According to HSEsol, Cd2YKTe4 (C2/m) has a calculated band gap of 2.31 eV.